DFT results

Compound & Space group & System & Theory & Remark & Result \\
\hline
SrGeF$_6$ (strontium hexafluorogermanate) & R-3m & (11-20) surface, 3.6 Å thick film & HSEsol & - & calculated E$_g$^dir 8.513 eV \\
yttrium niobium nitride (YNbN$_2$) & P6$_3$/mmc & (11-20) surface, 6.3 Å thick film & PBEsol & - & workfunction 3.08 eV \\
silver aluminum fluoride (Ag$_2$AlF$_5$) & - & (010) slab, slab thickness of about 14 Å, indexed in the ordered cell, F atoms nearest the surface replaced with Cl & r2SCAN & - & CBM depth below vacuum 5.99 eV \\
zirconium tantalum selenide (Zr$_3$TaSe$_8$) & C2/m & - & r2SCAN+D3(BJ) & - & formation energy from the elements -1.39 eV per atom \\
LaYAgAl & F-43m & neutral La vacancy, 32-atom cell & r2SCAN & doubtful: the cell's symmetry or starting geometry may have kept it from a lower structure & average outward movement of the atoms coordinating the defect site -0.772 Å; largest displacement of a host atom 1.248 Å \\
tantalum niobium tungsten carbide (TaNb$_2$WC$_4$) & R3m & (11-20) surface, 7.8 Å thick film & rev-vdW-DF2 & doubtful: it includes the strain energy of another functional's geometry & E$_{surf}$ 3.40 J m-2 \\
Y$_5$GeTe$_4$ & I4/m & - & HSEsol & - & density of states N(E) averaged over approximately E$_F$ ± 0.2 eV 0.441 states/eV per atom \\
titanium gallium carbide (Ti$_3$GaC) & P4/mbm & (101) surface, 11.8 Å thick film & PBEsol & - & E$_{surf}$ 2.78 J m-2 \\